According to r2SCAN, TiPb2O6 (titanium lead oxide) [P-31m] (remark: without LO-TO splitting) has a highest zone-center phonon of 660 cm-1.